With LAK on r²SCAN geometries, we obtain for MgZnO$_{2}$(Pmc21):Sb_Mg 6.25%, 1.3×10²¹ cm⁻³ (ordered alloy, periodic array of neutral dopants, at the undoped r2SCAN lattice, site symmetry m, no spin-orbit coupling) (remark: not checked against measurements; another form is close in energy, and other methods may prefer it) a mean energy of the Sb p level in the conduction band above the valence band edge of 4.82 eV, a bottom of the Sb p level in the conduction band (above the valence band edge) of 4.25 eV, an upper edge of the Sb p band in the conduction band, relative to the VBM of 5.68 eV, a filling of the conduction-band Sb p level of 0.0 % and a share on Sb of the Sb p level in the conduction band of 34 %.